Compound  Space group  System  Theory  Surface energy per unit area [J/m2]
UIrSn  P-62m  (10-10) surface, 18.9 Å film  PET-OMat-S (machine-learned potential)  1.2
orthorhombic Co6Ga5Ge  Cmmm, No. 65  (010) surface, film thickness 6.0 Å  PET-OMat-S (machine-learned potential)  1.2
Sn5Se5S  C2/m  (010) surface, 8.7 Å film  r²SCAN  0.2
Sc5PtIn4  P4/mmm  (101) surface, 9.6 Å film  PET-OMat-S (machine-learned potential)  1.1